First-principles data

At the DFT-PBEsol level, a 6-atom In cluster on Ag(111) (lowest form found, unreacted with the surface) (remark: the same calculation in r2SCAN+rVV10 missed its lab check; a larger cell may hold a lower, longer shape) shows a binding energy per atom against isolated adatoms (positive if bound) of 0.32 eV, an energy to detach one atom as an isolated adatom of 0.49 eV, a binding energy per atom against free atoms (positive if bound) of 2.83 eV, an energy to split into adsorbed clusters of 4 and 2 atoms of 0.78 eV and an energy to split into adsorbed clusters of 3 and 3 atoms of 0.86 eV. At the RPBE level, a 5-atom In cluster on bare distorted cubic TaN(100) (lowest form found, unreacted with the surface) (remark: the same calculation in r2SCAN+rVV10 missed its lab check; a soft, vacancy-free slab, unlike the real crystal) shows a binding energy per atom against isolated adatoms (positive if bound) of 0.24 eV, an energy to detach one atom as an isolated adatom of 0.29 eV, a binding energy per atom against free atoms (positive if bound) of 1.88 eV and an energy to split into adsorbed clusters of 3 and 2 atoms of 0.17 eV. According to rev-vdW-DF2, a 4-atom Pt cluster on monolayer MoSe2 (lowest form found, unreacted with the surface) (remark: the same calculation in r2SCAN+rVV10 missed its lab check) has a binding energy per atom against isolated adatoms (positive if bound) of 0.86 eV, an energy to detach one atom as an isolated adatom of 1.69 eV, an energy per atom relative to the bulk metal of 2.11 eV and an energy to split into adsorbed clusters of 2 and 2 atoms of 2.89 eV. According to RPBE, a 4-atom niobium nucleus on the clean NiAl(110) surface (lowest form found, unreacted with the surface) (remark: the same calculation in r2SCAN+rVV10 missed its lab check) has a binding energy per atom against isolated adatoms (positive if bound) of 1.26 eV, an energy to detach one atom as an isolated adatom of 1.93 eV, an energy per atom relative to the bulk metal of 1.20 eV, a binding energy per atom against free atoms (positive if bound) of 5.18 eV and an energy to split into adsorbed clusters of 2 and 2 atoms of 2.29 eV. At the RPBE level, a 5-atom Mg cluster on Pt(111) (lowest form found, unreacted with the surface) (remark: the same calculation in r2SCAN+rVV10 missed its lab check) shows a binding energy per atom against isolated adatoms (positive if bound) of -0.24 eV, an energy to detach one atom as an isolated adatom of -0.37 eV, an energy per atom relative to the bulk metal of -1.09 eV, a binding energy per atom against free atoms (positive if bound) of 2.42 eV and an energy to split into adsorbed clusters of 3 and 2 atoms of -0.54 eV. At the rev-vdW-DF2 level, Co_4 on hydroxylated monoclinic HfO$_2$($\bar{1}$11) (2.3 terminal, 2.3 bridging OH per nm²) (lowest form found, unreacted with the surface) (remark: the same calculation in r2SCAN+rVV10 missed its lab check) shows a binding energy per atom against isolated adatoms (positive if bound) of 0.76 eV, an energy per atom relative to the bulk metal of 2.01 eV, a binding energy per atom against free atoms (positive if bound) of 3.16 eV and an energy to split into adsorbed clusters of 2 and 2 atoms of 1.92 eV. According to RPBE, a cluster of 2 Au atoms on bare CoSi$_2$(111) ending in Si-Co-Si (lowest form found, unreacted with the surface) (remark: the same calculation in r2SCAN+rVV10 missed its lab check) has a binding energy per atom against isolated adatoms (positive if bound) of -0.26 eV, an energy to detach one atom as an isolated adatom of -0.51 eV, an energy per atom relative to the bulk metal of -0.20 eV and a binding energy per atom against free atoms (positive if bound) of 2.66 eV. At the rev-vdW-DF2 level, a 5-atom Sb cluster on monolayer 1T-HfS2 (lowest form found, unreacted with the surface) (remark: the same calculation in r2SCAN+rVV10 missed its lab check) shows a binding energy per atom against isolated adatoms (positive if bound) of 1.75 eV, an energy to detach one atom as an isolated adatom of 1.65 eV, a binding energy per atom against free atoms (positive if bound) of 2.53 eV and an energy to split into adsorbed clusters of 3 and 2 atoms of 2.01 eV. At the DFT-PBEsol level, a 3-atom tungsten nucleus on the clean RuAl(110) surface (lowest form found, unreacted with the surface) (remark: the same calculation in r2SCAN+rVV10 missed its lab check) shows a binding energy per atom against isolated adatoms (positive if bound) of 0.15 eV, an energy to detach one atom as an isolated adatom of 0.22 eV, an energy per atom relative to the bulk metal of 1.80 eV and a binding energy per atom against free atoms (positive if bound) of 7.34 eV. According to rev-vdW-DF2, 5-atom Fe cluster on a free-standing MoS$_2$ monolayer with 1/16 of the top-layer S atoms removed (lowest form found, unreacted with the surface) (remark: the same calculation in r2SCAN+rVV10 missed its lab check; each separated part has a vacancy of its own) has a binding energy per atom against isolated adatoms (positive if bound) of -0.16 eV. At the HSE06+D3(BJ)//r²SCAN+rVV10 level, a 6-atom Mo cluster on clean beta-phase Si$_3$N$_4$(0001) (lowest form found, unreacted with the surface) (remark: the same calculation in r2SCAN+rVV10 missed its lab check; the intact adatom is only metastable; the program warned about an electronic state; the surface is metastable, as it has a lower form; the flat form isn't level) shows a binding energy per atom against isolated adatoms (positive if bound) of -0.32 eV. At the HSE06+D3(BJ)//r²SCAN+rVV10 level, a 2-atom Al cluster on bare rutile TiO2(110) (lowest form found, unreacted with the surface) (remark: the same calculation in r2SCAN+rVV10 missed its lab check; an atom lies within the surface; the lowest form lies wholly beneath the top layer; the intact adatom is only metastable; the program warned about an electronic state; depends on the slab's thickness) shows a binding energy per atom against isolated adatoms (positive if bound) of 0.41 eV and an energy to detach one atom as an isolated adatom of 0.83 eV. According to r²SCAN+rVV10, a 6-atom manganese nucleus on the clean GaAs(110) surface (lowest form found, unreacted with the surface) (remark: this method missed its lab check; a larger cell may hold a lower, longer shape; rests on an intact structure that is metastable against reacting with the surface; its magnetic state differs between methods; the flat form isn't level) has a binding energy per atom against isolated adatoms (positive if bound) of 0.24 eV, an energy to detach one atom as an isolated adatom of 0.34 eV, a binding energy per atom against free atoms (positive if bound) of 2.57 eV and an energy to split into adsorbed clusters of 3 and 3 atoms of 0.38 eV. At the r²SCAN+rVV10 level, a 2-atom Ta cluster on bare wurtzite ZnO(10-10) (lowest form found, including any reaction with the surface) (remark: this method missed its lab check; may include a change of the surface itself; it reacts with the surface, and a lower structure may well be missing) shows a binding energy per atom against isolated adatoms (positive if bound) of 0.05 eV. According to rev-vdW-DF2, Pt_5 on single-layer MoTe$_2$ (lowest form found, unreacted with the surface) (remark: the same calculation in r2SCAN+rVV10 missed its lab check) has a binding energy per atom against isolated adatoms (positive if bound) of 0.58 eV, an energy to detach one atom as an isolated adatom of 0.70 eV, an energy per atom relative to the bulk metal of 1.81 eV and an energy to split into adsorbed clusters of 3 and 2 atoms of 2.06 eV. According to r²SCAN+rVV10, a 3-atom Bi cluster on bare C54-TiSi2(001) (lowest form found, including any reaction with the surface) (remark: this method missed its lab check; it reacts with the surface, and a lower structure may well be missing; the thin slab distorts; the surface is metastable, as it has a lower form) has a binding energy per atom against isolated adatoms (positive if bound) of -0.31 eV and a binding energy per atom against free atoms (positive if bound) of 3.35 eV.